formula	symmetry	case	functional	remark	result
AlNbO4	Cmmm	(010) surface, 12.9 Å film	GGA-PBE	doubtful: it includes the strain energy of another functional's geometry	surface energy σ 0.28 J/m^2
Cl<sub>4</sub>CsKPd	Imma	-	PET-OMAD-S (machine-learned potential)	-	average volume per atom 32.4 Å3/atom
(11-20) ordered Hf<sub>0.5</sub>Zr<sub>0.5</sub>Se<sub>2</sub> surface	R-3m	film thickness 10.0 Å	GGA-PBE	-	electron work function 4.77 eV
Hf<sub>2</sub>N<sub>2</sub>S	P6<sub>3</sub>/mmc	-	GGA-PBE	-	CBM effective mass 0.45 m0
ordered Mg<sub>0.75</sub>Zn<sub>0.25</sub>S	P-43m	-	WC	-	average volume per atom 21.7 Å3/atom
PdTiMoS6	Cm	sheet, 2 layers	PBE+D3(BJ)	-	mean distance to the closest neighbouring atom 2.381 Å; geometric thickness (center to center of the outermost atoms) 9.241 Å; mean interlayer distance 5.607 Å
AsCaSbZn<sub>2</sub>	P3m1	-	PW91	doubtful: it includes the strain energy of another functional's geometry	ΔH<sub>f</sub> -0.54 eV/atom
SSeTi	P6<sub>3</sub>mc	freestanding sheet, 3-layer-thick film	LDA	doubtful: the k-mesh, or the interpolation on it, may be too coarse	D(E) averaged from about 0.2 eV below to about 0.2 eV above E<sub>F</sub> 0.276 states/eV per atom
BaFe<sub>2</sub>O<sub>6</sub>Pb	P4/mmm	F atom occupying an O lattice site (F<sub>O</sub>) (6-fold site), dopant: F, 16.7%	GGA-PBEsol	-	D(E) averaged from about 0.4 eV below to about 0.4 eV above E<sub>F</sub> 0.309 states/eV per atom; spin polarization near the Fermi level -32.13 %; net spin magnetic moment per cell 6.864 μ_B; largest local spin magnetic moment μ<sub>spin</sub> 2.853 μ_B
(311) Rh surface	-	film thickness 4.6 Å	GGA-PBEsol	-	D(E) averaged from about 0.2 eV below to about 0.2 eV above E<sub>F</sub> 1.976 states/eV per atom
YScAl4N6	Cm	neutral Li interstitial, 36-atom cell	RPBE	-	calculated widest DOS gap near the Fermi level E<sub>F</sub> 2.505 eV; calculated HOMO-LUMO gap 0.000 eV
K2TiF6	P-3m1	Tl substituting for K, 1 in 6	GGA-PBE	-	cell length a 5.868 Å; unit cell dimension c 4.804 Å; average distance from the impurity site to the 12 nearest atoms 3.023 Å; relative change in volume per atom 2.298 %
Br<sub>8</sub>CdLi<sub>3</sub>Na<sub>3</sub>	C2/m	neutral antisite Cd on the Na sublattice (Cd<sub>Na</sub>) (site 1 of 2), 30-atom host supercell	PBEsol+D3(BJ)	-	calculated widest DOS gap near the Fermi level E<sub>F</sub> 3.125 eV; calculated HOMO-LUMO gap 0.000 eV
O<sub>2</sub>Zr	-	thin film exposing the (100) face, ca. 8 Å thick, outermost oxygen exchanged for sulfur	GGA-PBE	-	CBM depth below vacuum 5.16 eV
(11-20) P<sub>2</sub>SiZn surface	P3m1	film thickness 3.7 Å	GGA-PBE	-	CBM depth below vacuum 4.17 eV
InAl5As6	Cm	neutral Al vacancy (site 3 of 5), 36-atom cell	GGA-PBEsol	-	calculated widest DOS gap near the Fermi level E<sub>F</sub> 1.076 eV; calculated HOMO-LUMO gap 0.000 eV
TiTaNbC3	I4mm	(110) surface, 4.4 Å film	GGA-PBE	-	D(E) averaged from about 0.2 eV below to about 0.2 eV above E<sub>F</sub> 0.407 states/eV per atom
CsFKO<sub>3</sub>P	Pnma	-	GGA-PBEsol	-	formation energy referenced to the Pnma phases of K<sub>2</sub>PO<sub>3</sub>F and Cs<sub>2</sub>PO<sub>3</sub>F 5.095 meV per atom
ordered Ge<sub>0.5</sub>Si<sub>2.5</sub>C	Amm2	-	GGA-PBE	-	D(E) averaged from about 0.4 eV below to about 0.4 eV above E<sub>F</sub> 0.171 states/eV per atom
CSeY<sub>2</sub>	R-3m	-	MACE-MPA-0 (machine-learned potential)	-	bulk modulus K 101 GPa
(010) Cd<sub>2</sub>HgSTe<sub>2</sub> surface	Imm2	film thickness 4.5 Å	GGA-PBEsol	-	surface energy σ 0.21 J/m^2
monoclinic AlGaO<sub>3</sub>	C2/m	In atom occupying a Ga lattice site (In<sub>Ga</sub>), 1 out of 6	GGA-PBEsol	-	cell length a 12.23 Å; lattice constant b 3.030 Å; unit cell dimension c 5.749 Å; average distance from the impurity site to the 6 nearest atoms 2.147 Å; relative change in volume per atom 2.727 %
HfSc2N3	Immm	-	PET-OMAD-S (machine-learned potential)	-	bulk modulus K 211 GPa
C<sub>2</sub>NTaZr<sub>2</sub>	I4/mmm	Ti atom occupying a Zr lattice site (Ti<sub>Zr</sub>), 1 out of 10	r²SCAN	-	cell length a 3.243 Å; unit cell dimension c 13.67 Å; average distance from the impurity site to the 6 nearest atoms 2.255 Å; relative change in volume per atom -1.390 %